amorphous InGaZnO4 with a low mass density of 5.53 g cm⁻³, O atom (bonded to 1 In, 1 Ga and 1 Zn; to 1 In, 1 Ga and 2 Zn without the defect; 2.83 Å from the defect) at an O vacancy holding one H (charge +1; as H on metal; the missing O was bonded to 1 In and 2 Zn; nearest metals Zn at 1.5 Å, Zn at 1.6 Å, In at 2.5 Å, Ga at 2.9 Å and Zn at 3.4 Å) by r2SCAN (remark: not checked against measurements; a learned potential made the glass; without the cell's charged background, about 0.2 eV higher per unit of positive charge; with the core hole its sign may differ) => initial-state ΔBE(O 1s) vs. the O mean in the defect-free film -0.44 eV, initial-state contribution to the O 1s binding energy shift, referenced to the same atom with no defect present -0.44 eV